First-principles data

Calculations on ZnAlON in Pmc21 with r²SCAN yield a density of 4.61 g/cm³, an energy above competing phases of -10 meV/atom and a cohesive energy of 4.87 eV/atom. Calculations on PtSr4 in #64 with r2SCAN+rVV10 yield a density of 4.02 g/cm³, an energy above competing phases of 1 meV/atom, a cohesive energy of 3.20 eV/atom and a states at Fermi level of 0.64 per eV per atom.